DFT results

We ran r2SCAN on ScZrPdZn (P4mm) and found that its 400–700 nm absorption cross section per volume of a sphere in water in the small-particle limit is 21 μm²/μm³ and its 700–1350 nm absorption cross section per volume of a sphere in water in the small-particle limit is 5.4 μm²/μm³.